gaseous MnCp(CO)2(NH3) (name: amminedicarbonyl(cyclopentadienyl)manganese) was studied in B2GP-PLYP-D3(BJ)//ωB97X-D3(BJ) (remark: not checked against measurements; spin-contaminated; an electronic state is unsure), where its vertical detachment energy (VDE) of the anion as a loosely bound fragment complex equals 1.81 eV.
Within r²SCAN, a nearest-neighbor Sr_{La}–V_{O} pair in hexagonal La2O3 (net charge -1, on the oxygen lattice site with 6 O–La bonds of 2.73 Å) (remark: leaves out electrons in basins with no nucleus) is found to have an O Bader charge (one atom, 3.8 Å from the defect center) of -1.38 e, a La Bader charge (one atom, 4.2 Å from the defect center) of 1.92 e and an O Bader charge (mean of 2 atoms, 4.2 Å from defect centre) of -1.38 e.
a Si vacancy near the interface of SiO2 on the polar faces of 4H-SiC (model 3) (0.6 Å into the 4H-SiC from interface 1, the Si face, (0001), of 4H-SiC against SiO2, at a site bonded to 3 C + 1 O) was studied in HSE06 (remark: one site in one model; the defect moves or rebonds away from this site; includes a wider rearrangement of the stack; its rebonding leaves an atom further out short of a bond; a broken-symmetry spin state; this method missed its lab check), where its disproportionation energy U_eff for 2 D^q → D^(q+1) + D^(q−1), q = +1 equals 0.52 eV and its disproportionation energy U_eff for 2 D^q → D^(q+1) + D^(q−1), q = 0 equals 0.57 eV.
Within r2SCAN with a full core hole, an O atom (neighbours Ga at 2.01 Å (which has 5 O), In at 2.12 Å (5 O), In at 2.16 Å (5 O), In at 2.32 Å (5 O); 2.4 Å from the defect) at an O vacancy (charge +2; the missing O was bonded to 1 In and 2 Ga; nearest metals Ga at 1.9 Å, Ga at 2.1 Å, In at 2.4 Å, In at 3.4 Å and In at 3.6 Å) in amorphous In-Ga oxide (In:Ga = 1:1) (remark: such values missed their lab check; a learned potential made the glass) is found to have an O K-edge onset energy relative to that of the same atom in the defect-free cell of 0.68 eV and a centre-of-gravity shift of the O K-edge absorption spectrum with respect to the same atom in the defect-free cell of -0.16 eV.
Sc–O bond cleavage in Sc(OH)F(H2O)-OSc(OH)2(H2O) (a cluster model of Sc2O3) by F⁻ in aqueous solution (pathway with the entering group first bound to the metal, at 1 M etchant with 3 more explicit waters) was studied in ωB97M-V/C-PCM//B3LYP-D4 (remark: this method missed its lab check; the change with temperature is unreliable; the metal has fewer neighbors than in many solids, so may react far more easily than its film; the metal may hold too few waters; ωB97M-V's barriers on metals are below measured ones; forms with a further bridge, which can be much lower, were left out), where its log10 of the Eyring rate constant per bond (s⁻¹) at 80 °C and 1 M etchant equals 6.3.
A nearest-neighbor C_{O}–Ga_{Al} pair in alpha-Al2O3 [R-3c, No. 167] (charge +3, spin 1/2, about C1 symmetry, nucleus: O with 4 Al at 1.85 to 2.01 Å, 2.49 Å from the atom with the most spin) was studied in r2SCAN on HSE06 geometries (remark: in a test radical the isotropic part was over 25% off the all-electron value), where its isotropic part of the ¹⁷O hyperfine tensor equals -20.5 MHz and its electron–nuclear dipolar coupling constant T for ¹⁷O (A∥ = A_iso + 2T) equals -7.62 MHz.
interstitial O near the interface of amorphous HfO2 on amorphous InGaZn4O7 (4.3 Å into the amorphous HfO2 from interface 1, bonded to 2 Hf + 1 O at charge +2, bonded to 3 Hf at charge -2) was studied in HSE06 (remark: one site in one model; not converged with the cell's size; this method missed its lab check), where its 0/-2 CTL referenced to the VBM of amorphous InGaZn4O7 equals 2.03 eV and its separation between the amorphous InGaZn4O7 conduction-band edge and the 0/-2 trap level, E_C − E_t equals 0.45 eV.
Within PBEsol on HSE06 geometries, a nearest-neighbor Au_{Si}–Fe_{i} pair in Si (charge 0, spin 3/2, about Cs symmetry, nucleus: Si with 3 Si at 2.34 to 2.39 Å, 1 Au at 2.47 Å and 1 Fe at 2.57 Å, 2.57 Å from the atom with the most spin, mean of 2 alike) (remark: another electronic state than HSE06's; not a gapped ground state in this method) is found to have a Voronoi spin population of the atom of 0.030 electrons.